Simulation summary

Formula	Symmetry	Case	Theory	Remark	Result
Tl2VF4	I4/mmm	-	r²SCAN+U	-	theoretical bandgap 0.81 eV
orthorhombic Zr$_3$TiIn$_4$Si$_6$Te$_2$	Amm2, orthorhombic	-	r2SCAN	-	magnetic moment 0.00 Bohr magnetons per atom
hexagonal scandium monogermanide (ScGe)	P$\bar{6}$2m, hexagonal	-	r2SCAN	-	G 47 GPa; tensile modulus 118 GPa
monoclinic Na$_3$Mg$_4$CdOF$_{11}$	Pm, monoclinic	-	r²SCAN+rVV10	-	ΔE$_f$ -3.34 eV/atom
rhombohedral NdMg$_2$Ni$_9$	R$\bar{3}$m, rhombohedral	-	r2SCAN	4f moments left out	magnetic moment 0.27 Bohr magnetons per atom
Ca2CrTc2O12	Pbcn	-	r2SCAN	-	G 8 GPa; tensile modulus 20 GPa
NbZnGaAl	Pmmm	-	r2SCAN	-	volumetric mass density 6.95 g/cm^3; decomposition energy (negative if stable) 94 meV per atom; crystal binding energy relative to isolated atoms 3.88 eV/atom; density of states at the Fermi energy 0.38 per eV per atom
orthorhombic La$_3$Ge$_2$Si	Cmcm, orthorhombic	-	r2SCAN	-	atomic volume 26.6 Å³ per atom
monoclinic La$_2$NdCuAl$_2$O$_9$	P2/c, monoclinic	neutral O-site vacancy	r2SCAN	4f moments left out	ΔM$_{tot}$ per vacancy 0.00 μB
rhombohedral SrY$_2$Zr$_6$N$_9$	R$\bar{3}$m, rhombohedral	-	r2SCAN	-	compression modulus 214 GPa
orthorhombic PbGeO$_4$	Pbcn, orthorhombic	interstitial Cu atom	r2SCAN	may include the filling of a band	binding energy for single-Cu insertion -0.46 eV
rhombohedral TiTaN$_3$	R3c, rhombohedral	-	r2SCAN	-	magnetic moment 0.00 Bohr magnetons per atom
Fe3AlSi2	P4/mmm	-	r2SCAN	-	G 154 GPa; tensile modulus 383 GPa
Mg2NiF6	P42/mnm	-	r2SCAN	-	G 51 GPa; tensile modulus 132 GPa
Eu2Hf2O7	Fd-3m	-	PBEsol	-	f-electron excitation energy to the unoccupied bands in the Hubbard-I approximation 8.5 eV
orthorhombic Na$_2$HI	Cmcm, orthorhombic	-	r²SCAN+rVV10	-	volumetric mass density 3.01 g/cm^3; decomposition energy (negative if stable) 44 meV per atom; crystal binding energy relative to isolated atoms 2.36 eV/atom
orthorhombic Ti$_2$V$_2$Mo$_6$ZnGe$_3$C$_8$	Aem2, orthorhombic	-	r2SCAN	-	theoretical bandgap 0.00 eV
monoclinic Mg$_2$Cr$_8$Ir$_4$Pd$_9$Ag (001)	Pm, monoclinic	-	RPBE	-	energy of oxygen adsorption with the revised Perdew–Burke–Ernzerhof (RPBE) functional 0.99 eV; RPBE adsorption energy of CO -1.22 eV; energy of adsorption of O minus that of CO using the Hammer–Hansen–Nørskov revised PBE (RPBE) functional 2.21 eV
BeAlF5	P4/n	-	r2SCAN	-	compression modulus 63 GPa
monoclinic PdRuSbTe$_3$ (001)	P2$_1$, monoclinic	-	r²SCAN+rVV10	-	work function φ 4.88 eV
hexagonal Hf$_3$SnN$_2$	P$\bar{6}$m2, hexagonal	-	r2SCAN	-	ΔE$_f$ -1.32 eV/atom
BiGeSbO6	P312	(0001) surface	r2SCAN	may be polar	surface energy per unit area 2.44 J m-2
NiPt2Be3	P-3m1	(10-11) surface	r2SCAN	-	surface energy per unit area 2.08 J m-2
double perovskite Ba$_2$DyTaO$_6$	I4/m, tetragonal	neutral O-site vacancy, O-rich limit	r2SCAN	-	defect formation enthalpy ΔH$_f$ 6.94 eV